Computed values

| Compound | Space group | Functional | Result | expt. |
|---|---|---|---|---|
| tetragonal perovskite PbTiO3 | - | r²SCANh | calculated least direct gap 3.98 eV; density 7.64 g/cm³; energy above competing phases -22 meV/atom | density 7.9 g/cm³ (single crystal) |
| SrHgF4 | No. 26 | HSE06 hybrid DFT | calculated least direct gap 4.41 eV | - |
| Ca2BiNbO6 | R3 | HSE06 hybrid DFT | calculated least direct gap 4.14 eV | - |
| O3-NaTiO2 | - | HSE06 hybrid DFT | calculated least direct gap 1.94 eV | - |
| K3InP2 | No. 72 | HSEsol | calculated least direct gap 1.55 eV; density 2.65 g/cm³; energy above competing phases -28 meV/atom | density 2.58 g/cm³ (orthorhombic, X-ray density) |
| Eu2HfO4 | No. 64 | r2SCAN meta-GGA | calculated least direct gap 0.38 eV | - |
| LiAuI4 | No. 14 | HSE06 hybrid DFT | calculated least direct gap 1.25 eV | - |
| CsSbF6 | No. 166 | PBE0 | calculated least direct gap 8.76 eV; density 3.66 g/cm³; energy above competing phases 18 meV/atom | - |